We ran PBEsol on r²SCAN+rVV10 geometries on a free-standing Hf0.5Zr0.5O2 slab (parent phase: polar orthorhombic Pca21, orientation: (111), cation layers: 6) (polar axis c, Hf and Zr in alternate planes, with 1 × (OH⁻ added on the positive face and H⁺ added on the negative face), doped with 2 La for Hf and 1 O vacancy per 45 Å² cell, dopants in the middle layers) (remark: not checked against measurements; the doped film is only metastable; sensitive to the arrangement of H; its sign can depend on which middle layer the dopants took) and found that its doping-induced change in the vacuum level difference (positive polar surface minus negative polar surface) is 0.02 eV.
When a Zn atom (bonded to 4 O at 1.95 to 2.08 Å) (the lower in coupling of 2 such) in a-GaZnO (Ga:Zn = 1:5) (defect-free, quenched sample 5) is calculated with LAK on r²SCAN geometries (remark: such values missed their lab check; a learned potential made the glass), the C_Q(⁶⁷Zn) is 11.8 MHz.
When In_As near the HfO2/InAs(001) interface with In termination of the InAs (1.1 Å into the InAs from interface 2, the lower cation-terminated (001) face of InAs against HfO2, at a site bonded to 4 In) is calculated with TASK (remark: one site in one model; one charge is only metastable; the same calculation in HSE06 missed its lab check), the thermodynamic charge transition level ε(-1/-2) referenced to the InAs valence band maximum is 0.72 eV.
We ran rev-vdW-DF2//r²SCAN+rVV10 on the etch step PF3(g) → F (on 1 Al) + PF2 (on 2 Al and 1 O) (PF3 breaking its P-F bond) on bare α-Al2O3(1-102) (1.22 nm² cell) (remark: not checked against measurements) and found that its product energy relative to the separated reactants is -1.95 eV.
We ran LAK on r²SCAN geometries on an O atom (bonded to 1 In and 2 Ga; 3.51 Å from the defect) at an O vacancy holding one H (charge +1; as H on metal; the missing O was bonded to 3 In and 1 Ga; nearest metals In at 2.5 Å, In at 2.5 Å, In at 2.7 Å, Ga at 2.7 Å and In at 3.0 Å) in a-InGaO (In:Ga = 1:1) (remark: such values missed their lab check; a learned potential made the glass; includes a lasting rearrangement of the glass) and found that its C_Q(¹⁷O) is 5.34 MHz.
We ran rev-vdW-DF2//r²SCAN+rVV10 on the reaction Sc* + 3 F* + 3 Hdmae(g) → Sc vacancy + Sc(dmae)3(g) + 3 HF(g) (dmae = 2-dimethylaminoethoxide) at a top Sc atom (originally bonded to 5 F) on ScF3(100) at its fivefold site (1.62 nm² cell) (remark: r2SCAN+rVV10 missed its lab check on which materials etch; includes a rearrangement of the surface; the vacancy's form may be peculiar to r2SCAN+rVV10) and found that its energy change of the overall reaction per etched atom is 5.08 eV.
We ran HSE06-D3(BJ) on r²SCAN+rVV10 geometries on a SnSe2-supported SnSSe layer (S-Sn-Se bottom to top) in the registry halfway between AbC AcB and AbC BaC (sites lettered from the bottom, anions in capitals, strained to a common lattice) (remark: not checked against measurements; sensitive to the layer spacing, which this method didn't relax) and found that its energy measured from that of the AbC AcB stacking sequence is 26.59 meV per unit cell.
When gaseous Ti(NMe2)3(O2CH) (name: tris(dimethylamido)(formato)titanium) is calculated with ωB97M-V//ωB97X-D3(BJ) (remark: not checked against measurements), the vertical ionization potential is 7.79 eV, the adiabatic ionization energy is 6.91 eV, the adiabatic electron affinity (AEA) is 0.95 eV and the vertical detachment energy of the anion is 1.46 eV.
We ran RPBE on r²SCAN geometries on vacancy-mediated migration of nickel in MoP [P-6m2] (on P's site, paired with a vacancy of P) (remark: not checked against measurements) and found that its solute–vacancy binding enthalpy at 0 K (positive when the pair is bound) is -0.02 eV.
We ran RPBE//rev-vdW-DF2 on Sc(Me-amd)Cp2 adsorbed on Al/Sc-terminated Al3Sc(111) precovered with 10.3 Sc per nm² (2.03 nm² cell, Me-amd: N,N'-dimethylacetamidinate) (remark: the same calculation in rev-vdW-DF2 missed its lab check on clean surfaces; the program warned about an electronic state; an adsorbate's ring lies on the surface, and has nearly left its metal; an adsorbed state may be short-lived; it may split as it lands) and found that its Ead (negative = bound) is -1.29 eV.
When Li/Si co-doped rocksalt GaN with 4.17% Li and 8.33% Si on the cation sites (stress-free, one quasi-random Ga42Si4Li2N48 cell) is calculated with r²SCAN (remark: the same calculation in r2SCAN+rVV10 missed its lab check), the energy difference from the wurtzite phase, E − E_wurtzite is 876.3 meV per formula unit.
We ran r²SCAN on a Ga atom (bonded to 5 O; 4.00 Å from the defect) at an O vacancy holding one H (charge -1; as H on metal; the missing O was bonded to 3 Ga; nearest metals Ga at 1.4 Å, Ga at 1.5 Å, Ga at 2.6 Å, Ga at 2.8 Å and Ga at 3.4 Å) in Ga2O3 (amorphous) (remark: not checked against measurements; a learned potential made the glass; the structure isn't a minimum in HSE06; metals trap two of the electrons; without the cell's charged background, about 0.2 eV higher per unit of positive charge; with the core hole its sign may differ) and found that its initial-state Ga 1s core-level binding energy shift relative to the Ga average in the defect-free film is -0.01 eV and its initial-state chemical shift of the Ga 1s XPS binding energy from the same atom's defect-free value is -0.17 eV.
When a Zn atom (bonded to 4 O; 3.39 Å from the defect) at an O vacancy (charge 0; the missing O was bonded to 1 In and 3 Zn; nearest metals Zn at 1.5 Å, Zn at 1.7 Å, Zn at 1.8 Å, In at 2.8 Å and In at 2.9 Å) in a-InZnO (In:Zn = 1:2) is calculated with LAK on r²SCAN geometries (remark: such values missed their lab check; a learned potential made the glass), the C_Q(⁶⁷Zn) is 16.8 MHz.
We ran r²SCAN with semicore states on an O atom (bonded to 2 In and 2 Zn at 1.99 to 2.23 Å) in amorphous phase of In-Ga-Zn-O with 2:1:3 cation stoichiometry (defect-free, quenched sample 5) (remark: such values missed their lab check; a learned potential made the glass) and found that its C_Q(¹⁷O) is 2.51 MHz.
We ran r²SCAN on Rh interstitial in a-Nb2O5 (charge +3, mean over cells' lowest sites) (remark: a learned potential made the glass) and found that its atoms-in-molecules (AIM) charge on Rh is 1.42 e and its total magnetic moment is 0.0 μ_B.
When an ordered monolayer of the phosphonic acid C7H9O3P (R-PO(OH)2 → RPO3H* + ½ H2, R = benzyl) on pristine NiAl(110) (4.33 molecules per nm², 2 per cell) is calculated with rev-vdW-DF2 (remark: this kind of calculation missed its lab check; such tilts were far too large), the average tilt of the tails away from the perpendicular to the surface is 37.5 °.
We ran BEEF-vdW on rev-vdW-DF2 geometries on an ordered monolayer of the alkyne C14H26 (R-C≡CH → RCC* + ½ H2, R = dodecyl) on adsorbate-free Ni(111) surface (3.85 molecules per nm², 1 per cell) (remark: not checked against measurements) and found that its SAM formation energy per molecule vs the unfunctionalized surface and gas-phase precursor (negative if exothermic) is -2.07 eV and its bare-surface work function Φ0 is 5.28 eV.
When hafnium-site bismuth in zircon-type HfSiO4 (charge -1) is calculated with r²SCAN, the mean Bader charge per atom for 4 O atoms lying 2.3 Å from the defect center is -1.48 e, the mean Bader charge per atom for 4 O atoms lying 2.4 Å from the defect center is -1.49 e, the mean Bader charge per atom for 2 Si atoms lying 3.0 Å from the defect center is 3.19 e, the mean Bader charge per atom for 4 Hf atoms lying 3.6 Å from the defect center is 2.73 e and the net Bader charge of one silicon atom located 3.7 Å from the centre of the defect is 3.19 e.
When P on Se's site beside P on Se's site in the same plane in free-standing monolayer 2H-WSe2 is calculated with rev-vdW-DF2 (remark: not checked against measurements), the formation energy when neutral (from black P and solid Se) is 2.68 eV.
When Ge interstitial in a-TiO2 (Fermi level at mid-gap) is calculated with r²SCAN (remark: not checked against measurements; a learned potential made the glass), the preferred charge state is 4 e.
When the reaction AlH3(N(CH3)3)* → AlH2(N(CH3)3)* + H* on Al-terminated RuAl(100) precovered with 13.0 F per nm² (1.07 nm² cell) is calculated with rev-vdW-DF2 (remark: this method missed its lab check on clean surfaces' barriers; the layer rearranges into a higher form than its reference, and a lower one may exist; an adsorbed state may be short-lived; the surface itself rearranges; no saddle, as the path falls straight to the products; the top lies below the separated reactants or products), the forward barrier on the proposed reaction coordinate, measured from the adsorbed reactant is -0.05 eV.
We ran ωB97M-V/C-PCM//B3LYP-D4 on the breaking of the Al-N bond in a cluster model of AlN, AlCl2(H2O)-NHAl(OH)2(H2O), on reaction with HF2⁻ in the aqueous phase (3 further explicit waters, etchant at 1 mol/L, a path on which the metal first binds the new group) (remark: this method missed its lab check; includes the metal's uptake of water; the metal may hold too few waters; forms with a further bridge, which can be much lower, were left out) and found that its relative free energy of the product complex (PC) at 25 °C, with the sum of the isolated reactants set to zero is -138.7 kJ mol⁻¹.
We ran optB88-vdW//rev-vdW-DF2 on CH3CH2O on Ru(0001) with 3.1 Me-amd nm⁻² preadsorbed (1.59 nm² cell, Me-amd: N,N'-dimethylacetamidinate) (remark: the same calculation in rev-vdW-DF2 missed its lab check on clean surfaces) and found that its formation energy relative to CH4(g), H2O(g) and H2(g) is 1.39 eV.
We ran rev-vdW-DF2 on the band of the bend of OH bonded to Si (mixed with the Si-O stretch of OH bonded to Si; motion of the slab's own bonds; the lower in wavenumber of 2 such; 2 modes per cell) at the reacting site after the step La-O-H* + HfCl4 → La-O-HfCl3* + HCl (earlier: LaCp3 binds at O-H and loses Cp as CpH, then H2O replaces the grafted group's Cp with OH, releasing CpH (twice)) on hydroxylated α-cristobalite SiO2(101) (single silanols, 4.9 OH/nm²) (1.6 nm² cell) (remark: not checked against measurements; the product may have lower forms; less sure, as it couples to atoms that were held) and found that its out-of-plane IR intensity per cell is 77 km/mol.